DFT results

With HSE06 hybrid DFT, we obtain for Li3Hg2In3SeS7 (P1) a calculated energy band gap of 2.29 eV.

With r2SCAN+SOC, we obtain for a tetragonal MoPt(101) slab (P4/mmm, #123) (11.3 Å thin film) an E_vac − EF of 5.08 eV.

With SG4, we obtain for a monoclinic Cs2SrSn2Se4(010) slab (C2/m, #12) (4.2 Å thin film) (remark: doubtful: the cells may differ in a second way, such as a distortion that only some of them made, so their differences needn't come from the stated change) an E_vac − E_CBM of 2.86 eV.

Calculations on a tetragonal NaTaN2(110) slab (I-42d, #122) (15.0 Å thin film) with HISS (remark: doubtful: it includes the strain energy of another functional's geometry) yield an E_surf of 2.07 J m⁻².

Calculations on orthorhombic Ba2Au4Ga3Sb (C222, #21) with DFT-LDA yield a D(E) averaged from about 0.4 eV below to about 0.4 eV above EF of 0.497 states/eV per atom.

With DD-RSH-CAM, we obtain for trigonal Ba3SrTa2O9 (P-3m1, #164) a calculated energy band gap of 6.01 eV.

With r2SCAN+D3(BJ)-ATM, we obtain for the (010) surface of HfVO4 (P2/c) (15.3 Å film) an ionization potential of 5.55 eV.

Calculations on Zr substituting for Y (6-fold site) in tetragonal Y8S7 (I4/mmm, #139) (1 out of 16) with rev-vdW-DF2 yield a calculated energy separation between the highest filled and lowest empty states of 0.000 eV.

Calculations on Se substituting for Cl in CrFCl2 (Immm) (1 in 16) with r2SCAN+rVV10 yield a total spin magnetic moment of the cell of 1 Bohr magnetons and a maximum local spin moment of 2.523 Bohr magnetons.

With DFT-LDA, we obtain for pyrite-type CdSe2 a cell volume per atom of 23.6 Å^3/atom.

With SevenNet-0 (machine-learned potential), we obtain for a neutral O interstitial in Zr5In3 (P63/mcm) (32-atom cell, In-rich) a ΔEf of -4.53 eV.

Calculations on delafossite PtCoO2 with r2SCAN meta-GGA yield a cell volume per atom of 10.3 Å^3/atom.

Calculations on rhombohedral Ta4Cr3C7 (R3, #146) with r2SCAN meta-GGA yield an a of 8.186 Å and a unit-cell parameter c of 7.561 Å.

With GGA-PBEsol, we obtain for the (110) surface of ScZrRuGa (P4mm) (9.2 Å film) an E_surf of 1.81 J m⁻².

With r2SCAN+rVV10, we obtain for Bi substituting for Y (site 2 of 2) in rhombohedral Y2MnSnO6 (R3, #146) (1 out of 8) a total spin magnetic moment of the cell of 20 Bohr magnetons and a maximum local spin moment of 4.311 Bohr magnetons.

With GGA-PBEsol, we obtain for an orthorhombic Na2PtSe2(100) slab (Cmc21, #36) (5.6 Å thin film) an E_vac − EF of 3.98 eV.

With SG4, we obtain for Pt substituting for Ni (6-fold site) in trigonal Ni2AuSe3 (P-3m1, #164) (1 out of 12) a D(E) averaged from about 0.4 eV below to about 0.4 eV above EF of 0.392 states/eV per atom.

Calculations on tetragonal PdZrSb2 (P4/nmm, #129) with HSE06 hybrid DFT (remark: doubtful: it includes the strain energy of another functional's geometry) yield an E_f of -0.71 eV atom⁻¹.

With HISS, we obtain for a monoclinic In3Ga2P4Sb(010) slab (Cm, #8) (6.2 Å thin film) (remark: doubtful: it includes the strain energy of another functional's geometry) an E_surf of 0.77 J m⁻².

Calculations on a tetragonal UCuBi2(100) slab (P4/nmm, #129) (9.0 Å thin film) with HSE06 hybrid DFT (remark: not the ground state) yield a magnetic moment of 0.71 μB per atom.

Calculations on tetragonal Au5Cu3 (P4/mmm, #123) with AM05 yield a D(E) averaged from about 0.2 eV below to about 0.2 eV above EF of 0.294 states/eV per atom.

With HSE06 hybrid DFT, we obtain for the neutral Mg self-interstitial in monoclinic MgCd2S2Se (Cm, #8) (36-atom cell, μi = μi(pure element)) a ΔEf of 1.40 eV.

Calculations on Zn substituting for Fe in cubic SrFeO3 (1 out of 8) with HSE06 hybrid DFT yield a D(E) averaged from about 0.4 eV below to about 0.4 eV above EF of 0.058 states/eV per atom, a spin polarisation near the Fermi level of 82.49 %, a total spin magnetic moment of the cell of 26 Bohr magnetons and a maximum local spin moment of 3.552 Bohr magnetons.

Calculations on Li substituting for Ag (site 3 of 3) in tetragonal Ag5Cu2 (I4/mmm, #139) (1 out of 25) with optPBE-vdW yield a D(E) averaged from about 0.4 eV below to about 0.4 eV above EF of 0.279 states/eV per atom.